DFT results

formula, case, theory, result
clean Si(001)-2×1 with a single P atom immediately beneath the site, "reaction AsH3(g) → AsH2* + H* (dissociative adsorption) at the two atoms of one dimer (bare Si and bare Si), 2.36 nm² cell", r²SCAN+rVV10, d(As–Si) at the TS (bond formed) 2.40 Å; d(H–Si) at the TS (bond formed) 2.18 Å; TS bond length of the As–H bond that is cleaved 1.62 Å; lower limit of the transition-state imaginary frequency 829 cm⁻¹
otherwise H-terminated Si(001)-(2×1) with rebonded SB steps, "reaction AsH3(g) → AsH2* + H* (dissociative adsorption; AsH2 goes to the Si atom and H to the Ge atom) at two neighbouring rebonded atoms at a step's foot (bare Si and bare Ge), 4.73 nm² cell", r²SCAN+rVV10, d(As–Si) at the TS (bond formed) 2.38 Å; d(H–Ge) at the TS (bond formed) 2.19 Å; TS bond length of the As–H bond that is cleaved 1.61 Å; lower limit of the transition-state imaginary frequency 124 cm⁻¹
"unpassivated, adsorbate-free p(2x2) Si(100) with asymmetric surface dimers", "reaction AsH3 → AsH2* + H*, 1.18 nm² cell", r²SCAN+rVV10, d_TS(As–Si) of the bond formed in the reaction 2.38 Å; d_TS(H–Si) of the bond formed in the reaction 1.98 Å; d_TS(As–H) of the bond cleaved in the reaction 1.71 Å; TS imaginary frequency (lower bound) 711 cm⁻¹; zero-point energy difference between the transition state and the separated reactants -0.04 eV
clean Si(001)-(2×1) with one Sb atom in the nearest equivalent top-layer site not bonded to the reaction site, "reaction AsH3(g) → AsH2* + H* (dissociative adsorption) at the two atoms of one dimer (bare Si and bare Si), 2.36 nm² cell", r²SCAN+rVV10, d(As–Si) at the TS (bond formed) 2.40 Å; d(H–Si) at the TS (bond formed) 2.19 Å; TS bond length of the As–H bond that is cleaved 1.63 Å; lower limit of the transition-state imaginary frequency 830 cm⁻¹